Calculated properties

| crystal | space group | case | theory | remark | result |
|---|---|---|---|---|---|
| atomic Br adsorbed on Si(111), with one H on each top Si atom | - | coverage 0.87 per nm² | rev-vdW-DF2//r²SCAN+rVV10 | not checked against measurements | adsorption energy E_ads (negative = exothermic) -1.04 eV; adsorption energy relative to ½ Br₂ 0.20 eV |
| (101)-oriented alpha-cristobalite SiO₂ with a silanol number of 4.9 OH/nm2 (all single silanols) | - | reaction O-H* + Al2Me6 → O-Al2Me5* + CH4 (first ligand exchange), 1.63 nm² cell | HSE06-D3(BJ)//r²SCAN+rVV10 | - | calculated electronic gap of the thin slab model with its surface states prior to the reaction step 7.75 eV; highest occupied orbital energy E_HOMO of the unreacted slab (vacuum level at zero) -9.20 eV; position of the initial slab's lowest empty electronic state relative to E_vac -1.44 eV; calculated band gap of the thin slab after the reaction step (surface states included, any gas-phase product removed) 5.49 eV; vacuum-aligned highest occupied eigenvalue of the slab in the final state without any gas-phase product -6.85 eV; post-reaction slab LUMO (vs. vacuum, any volatile product removed) -1.37 eV |
| clean bixbyite In₂O₃(111) surface | - | O atom (bonded to C, and to 2 In of the surface) of intact adsorbed HCOOH, coverage 0.56 per nm² | HSE06 ΔSCF on r²SCAN+rVV10 geometries | at best metastable, as a reacted form is lower; a bond of the surface opens | BE(O 1s) relative to E_vac of the surface prior to adsorption (single-line experimental calibration) 535.75 eV; O 1s relative binding energy (substrate line set to zero) 0.85 eV |
| a free-standing (001) film of 6 cation layers cut from antipolar orthorhombic (Pbca) HfO2 | - | indexed on a 10.0 × 5.2 × 5.0 Å cell, bare, doped with 2 La for Hf and 1 O vacancy per 52 Å² cell, dopants in the middle layers | r²SCAN on r²SCAN+rVV10 geometries | not checked against measurements | ΔE_sol(La) (hex. La₂O₃ in, monoclinic HfO₂ out) 0.634 eV per La; magnitude of the dopant-induced change in the vacuum potential step across the slab 0.09 eV |
| bare (110) surface of NiAl | - | ordered monolayer of the phosphonic acid C4H11O3P (R-PO(OH)2 → RPO3H* + ½ H2, R = butyl), 4.33 molecules per nm², 1 per cell | r²SCAN+rVV10 on rev-vdW-DF2 geometries | this kind of calculation missed its lab check; such changes were mostly too negative | work function change upon coating -2.03 eV |
| the reaction Mo(NH2)(CO)3* → Mo(CO)3* + NH2* on Mo/N-terminated β-Mo2N(001) | - | - | harmonic transition-state theory on r²SCAN+rVV10//rev-vdW-DF2 | the same calculation in rev-vdW-DF2 missed its lab check on barriers; a ligand is bound by another atom than usual | log10 of the site-normalized backward rate constant in s⁻¹ at unit coverages, 300 °C 8.4 |
| hexagonal Co | P6₃/mmc, #194 | surface step with line direction [1̄21̄0] on the (101̄0) plane, unreconstructed, terrace ending in a close pair of planes, one layer high, from the vicinal (40-41) surface with terraces 15.8 Å wide, lowest-energy edge termination in PBEsol, whose least coordinated atom is Co with 8 neighbours | LDA on rescaled PBEsol geometries | the same calculation in r2SCAN+rVV10 missed its lab check | E_step per period along the step 334 meV; step formation energy β per unit length 137.6 meV/Å |
| hafnium zirconium oxide (HfZrO₄) | Pc, #7 | Hf-site W next to Hf-site Sr, polar orthorhombic phase, Hf and Zr in alternate (001) planes, charge +1, spin 1/2, about C1 symmetry, nucleus: O with 2 Hf at 2.02 to 2.15 Å and 1 Zr at 2.16 Å, 4.56 Å from the atom with the most spin | r²SCAN on HSE06 geometries | this charge is never the stable one; in a test radical the isotropic part was over 25% off the all-electron value | ¹⁷O isotropic hyperfine coupling constant -4.61 MHz; ¹⁷O dipolar hyperfine coupling T (A∥ = a_iso + 2T) -4.42 MHz |
| short-circuited Al(111)/wurtzite AlN(0001)/Al(111) capacitor | - | 8 cation planes thick, fcc Al strained to fit the film, abrupt single-domain model, polarized from bottom to top, with one N vacancy in the layer of cation plane 5 from the bottom, one per 58 Å², neutral cell | RPBE on r²SCAN+rVV10 geometries | not checked against measurements; an electrode reconstructed | E_f(vacancy) (vs. N₂ at 0 K, uncorrected) 4.78 eV |
| Ta2N | P-31m | Ca on Ta's site | optB86b-vdW on r²SCAN geometries | not checked against measurements | heat of solution of calcium (references: bulk Ca and bulk Ta) 1.31 eV |
| Al2O3 on GaN(0001) | - | N atom (bonded to 1 N at 1.26 Å and 2 Ga at 2.01 to 2.11 Å; 1.6 Å from the defect's centre; 4.6 Å into the GaN from the interface at the Ga face (0001) of GaN) at a Ga vacancy (charge +3; 6.1 Å into the GaN from the interface at the Ga face (0001) of GaN) in a stack | HSE06 ΔSCF | atoms' shifts narrowly missed their lab check; one small model of the interface; the glass has partly ordered; atoms move off their sites | XPS binding-energy shift of N 1s from the same atom's defect-free value 2.84 eV |
| Ge(110) capped by a monolayer of H, one on each topmost Ge | - | etch step (*Ge)(*GeH)2GeBr + Br(g) → (*GeH)2GeBr2 + *Ge• (Br• breaking the Ge-Ge back bond), 1.36 nm² cell | r²SCAN+rVV10 | without the halogen atom's spin-orbit coupling | zero-point contribution to the reaction energy, referenced to the separated reactants and taken to the product 0.01 eV |
| amorphous In-Ga oxide (In:Ga = 1:5) | - | Ga atom (bonded to 5 O at 1.86 to 1.98 Å) (the higher in coupling of 2 such), defect-free, quenched sample 7 | LAK on r²SCAN geometries | such values missed their lab check; a learned potential made the glass | quadrupole interaction constant C_Q of the ⁷¹Ga nucleus -13.7 MHz |
| pristine Ru(0001) slab | - | band of the N-H stretch of NH bonded to three Ru (one mode per cell) at the reacting site after the step NH2* → NH* + H* (earlier: NH2 is adsorbed alone), 1.0 nm² cell | rev-vdW-DF2 | not checked against measurements; the product may have lower forms | IR intensity per cell with the field normal to the surface 21 km/mol |
| interstitial C near the interface of nitrided SiO2 on the polar faces of 4H-SiC | - | 5.6 Å into the amorphous SiO2 from interface 2, the C face, (000-1), of 4H-SiC against nitrided SiO2, bonded to 2 O + 1 Si at charge +2, bonded to 1 O + 2 Si at charge -2 | r2SCAN | one site in one model; includes a wider rearrangement of the stack; its rebonding leaves an atom further out short of a bond; involves a charge that breaks a bond of the interface's own; the defect moves or rebonds away from this site; not converged with the cell's size; the same calculation in HSE06 missed its lab check | effective correlation energy U_eff at charge state 0 1.65 eV; effective correlation energy U_eff at charge state -1 0.63 eV |
| RuO2 | P42/mnm | P migration by the interstitial mechanism, in the fastest direction, within the (001) plane, under 1 bar of P2, as if the solution stayed dilute and no compound formed | PBEsol + harmonic transition-state theory on rescaled r²SCAN geometries and vibrations | not checked against measurements; run without spin, though r2SCAN would give the crystal moments; one saddle of the network is mostly a move of host atoms, with an assumed prefactor; a lower path may have been missed; beyond the dilute limit, so only a formal value | common logarithm of the permeability coefficient in atoms per metre per second at 100 °C 1.9; common logarithm of the permeability coefficient in atoms per metre per second at 400 °C 8.4; common logarithm of the permeability coefficient in atoms per metre per second at 800 °C 11.6 |